- indium silicon tungsten oxide glass (In₀.₈₃Si₀.₁W₀.₀₇O₁.₆₅₅): r2SCAN+rVV10 (remark: a learned potential made the glass) density 6.503 g cm⁻³, Young's modulus 100 GPa, mean number of nearest neighbours around a cation 5.52, mean bond length ⟨d⟩ 2.102 Å, formation energy -1.97 eV/atom
- Te-Sb-As glass (32 at.% Sb and 21 at.% As, balance Te): r2SCAN with HSE06's shift (remark: a learned potential made the glass) index of refraction (n) for 1550 nm light 4.891
- ITO glass (In:Sn = 56:44): r2SCAN+rVV10 (remark: a learned potential made the glass) density 6.706 g cm⁻³, Young's modulus 120 GPa, mean number of nearest neighbours around a cation 5.78, mean bond length ⟨d⟩ 2.118 Å, formation energy -1.78 eV/atom
- Te-Ge-Se glass (35 at.% Ge and 19 at.% Se, balance Te): r2SCAN+rVV10 (remark: a learned potential made the glass) density 5.087 g cm⁻³, Young's modulus 21.5 GPa, ⟨CN⟩ 2.72, mean bond length ⟨d⟩ 2.580 Å, formation energy -0.0170 eV/atom
- amorphous Fe48Co27Y25: r²SCAN (remark: a learned potential made the glass) density 6.521 g cm⁻³, ⟨CN⟩ 12.1, mean bond length ⟨d⟩ 2.807 Å, formation energy 0.0643 eV/atom
- zinc gallium silicon tin oxide glass (Ga/(Zn+Ga+Si+Sn) = 0.25, Si/(Zn+Ga+Si+Sn) = 0.25, Sn/(Zn+Ga+Si+Sn) = 0.14): r²SCAN (remark: a learned potential made the glass) ε(0) 9.88
- B₀.₇N₀.₃:H glass (30 at.% H, 2.272 g/cc): r2SCAN+rVV10 (remark: a learned potential made the glass) Young's modulus 274 GPa, ⟨CN⟩ 4.56, mean bond length ⟨d⟩ 1.659 Å, formation energy -0.318 eV/atom, pressure (−Tr(σ)/3) 9.7 GPa
- LaHfON glass (38.2 at.% La, 4.7 at.% Hf, 37.7 at.% O and 19.4 at.% N): r2SCAN with HSE06's shift (remark: a learned potential made the glass) theoretical Tauc band gap 2.96 eV, index of refraction (n) for 633 nm light 2.336
- Te-Se-Ge-Sb glass (22 at.% Se, 10 at.% Ge and 10 at.% Sb, balance Te): r2SCAN+rVV10 (remark: a learned potential made the glass) density 5.335 g cm⁻³, Young's modulus 18.7 GPa, ⟨CN⟩ 2.42, mean bond length ⟨d⟩ 2.687 Å, formation energy -0.000701 eV/atom
- Se-Sb glass (42 at.% Sb, balance Se): r²SCAN (remark: a learned potential made the glass) ε(0) 28.9
- silicon magnesium aluminum oxide glass (Mg/(Si+Mg+Al) = 0.19, Al/(Si+Mg+Al) = 0.15): r²SCAN (remark: a learned potential made the glass) ε(0) 5.25
- amorphous Al51Ca49 oxide: r²SCAN (remark: a learned potential made the glass) ε(0) 10.0
- amorphous Si68B16P16 oxide: r2SCAN+rVV10 (remark: a learned potential made the glass) density 2.247 g cm⁻³, Young's modulus 60.4 GPa, mean number of nearest neighbours around a cation 3.88, mean bond length ⟨d⟩ 1.576 Å, formation energy -2.78 eV/atom
- amorphous La90Zr10 oxide: r2SCAN+rVV10 (remark: a learned potential made the glass) density 6.058 g cm⁻³, Young's modulus 74.1 GPa, mean number of nearest neighbours around a cation 6.22, mean bond length ⟨d⟩ 2.417 Å, formation energy -3.66 eV/atom
- SiLaTaON glass (16.2 at.% Si, 13.2 at.% La, 8.3 at.% Ta, 41.1 at.% O and 21.2 at.% N): r²SCAN (remark: a learned potential made the glass) formation energy -2.538 eV/atom
- SiMgBaON glass (31.1 at.% Si, 10.5 at.% Mg, 2.2 at.% Ba, 19.1 at.% O and 37.1 at.% N): r2SCAN+rVV10 (remark: a learned potential made the glass) density 3.076 g cm⁻³, Young's modulus 156 GPa, mean number of nearest neighbours around a cation 4.34, mean bond length ⟨d⟩ 1.930 Å, formation energy -1.72 eV/atom
- BSiON glass (28.7 at.% B, 14.2 at.% Si, 28.6 at.% O and 28.6 at.% N): r²SCAN (remark: a learned potential made the glass) ε(0) 4.85
- silicon sodium oxide glass (Na/(Si+Na) = 0.26): r2SCAN+rVV10 (remark: a learned potential made the glass) density 2.328 g cm⁻³, Young's modulus 56.0 GPa, mean number of nearest neighbours around a cation 4.30, mean bond length ⟨d⟩ 1.879 Å, formation energy -2.86 eV/atom
- Se-Ge-Ga-S glass (31 at.% Ge, 11 at.% Ga and 8 at.% S, balance Se): r2SCAN with HSE06's shift (remark: a learned potential made the glass) index of refraction (n) for 1550 nm light 2.785
- AlHfSiON glass (14.4 at.% Al, 14 at.% Hf, 10.5 at.% Si, 42.8 at.% O and 18.4 at.% N): r2SCAN with HSE06's shift (remark: a learned potential made the glass) theoretical Tauc band gap 4.28 eV, index of refraction (n) for 633 nm light 1.974
- Te-As-Ge glass (16 at.% As and 15 at.% Ge, balance Te): r2SCAN with HSE06's shift (remark: a learned potential made the glass; this method failed a lab check: Tauc gap, between like materials) theoretical Tauc band gap 0.732 eV
- La-Al-O glass (cation ratio La:Al = 65:35): r²SCAN (remark: a learned potential made the glass) ε(0) 19.4
- tantalum titanium silicon oxide glass (Ti/(Ta+Ti+Si) = 0.23, Si/(Ta+Ti+Si) = 0.07): r²SCAN (remark: a learned potential made the glass) ε(0) 19.7
- aluminum strontium hafnium oxide glass (Sr/(Al+Sr+Hf) = 0.29, Hf/(Al+Sr+Hf) = 0.12): r²SCAN (remark: a learned potential made the glass) ε(0) 10.9